compound, system, method, remark, "Ti 2p3/2 core-level binding energy (CLBE, Fermi-level reference, aligned to one measured peak) [eV]"
bare C54-TiSi2(001), "surface Ti atom (bonded to 6 Si, and to O of the adsorbate; 0.1 Å below the adsorbate-free surface's top heavy atom) beside reacted Mo(CO)6 (split into C6MoO5 (on Si and Ti) and O (on Si and Ti)), coverage 0.64 per nm²", RPBE ΔSCF on r2SCAN+rVV10 geometries, "its lab check passed, but had no case like this; the thin slab distorts; the surface is metastable, as it has a lower form; its calibration, in a metal, may not carry over; other products may be lower", 453.80